DFT results

N vacancy complexed with added hydrogen near the interface of a Si3N4 film with its Si(001) substrate, z = 2.1 Å into amorphous Si3N4, with z = 0 at interface 1
functional: HISS
remark: one site in one model; includes a wider rearrangement of the stack; the defect moves or rebonds away from this site; not checked against measurements
E_bind of H (isolated-atom reference, positive = stable against loss of the atom), same charge 0 with and without the atom: 5.39 eV
E_bind of H (isolated-atom reference, positive = stable against loss of the atom), same charge -1 with and without the atom: 4.36 eV
energy required to remove H as a free atom with EF at the bottom of the Si conduction band: 5.39 eV

an O vacancy with added H near the interface of HfO2/SiO2 on Si(001) (model 2), 0.8 Å into the amorphous SiO2 from interface 1, the upper (001) face of Si against SiO2
functional: HISS
remark: one site in one model; the passivant doesn't stay bonded at the defect; includes a wider rearrangement of the stack; not checked against measurements
E_bind of H (isolated-atom reference, positive = stable against loss of the atom), same charge 0 with and without the atom: 0.89 eV